r2SCAN meta-GGA run on Bi2 Ge2 S7 [#12] finished: mean distance from the S site to its first shell of neighbours = 2.219 Å
HSE06+D3 run on C4H6S2 [#14] finished: mean distance from the S site to its first shell of neighbours = 1.493 Å